DFT results

Li2MnTa3O8 in #160, +3% uniaxial strain along [0001] / PW91 / total magnetic moment per atom 0.32 Bohr magnetons per atom